Computed values

| Formula | Symmetry | Theory | ΔH_mix relative to SrCaMgP2 (Cmc21) and SrCaMgAs2 (Cmc21) [meV/atom] |
|---|---|---|---|
| SrCaMgAsP | Cmc2_1 | optB88-vdW | -0.546 |